Simulation summary

- glassy InGaZnO4, O atom (neighbours Ga at 1.85 Å (which has 5 O), In at 2.08 Å (4 O), In at 2.10 Å (6 O); 3.79 Å from the defect) at an O vacancy (charge 0; the missing O was bonded to 3 In and 1 Ga; nearest metals In at 1.9 Å, In at 2.0 Å, In at 2.5 Å, Ga at 2.5 Å and Ga at 2.9 Å): HSE06 on r2SCAN geometries (remark: such values missed their lab check; a learned potential made the glass; the sign means little, as η is near 1) electric quadrupole coupling constant C_Q of the O-17 nucleus 3.37 MHz, electric field gradient asymmetry parameter 0.81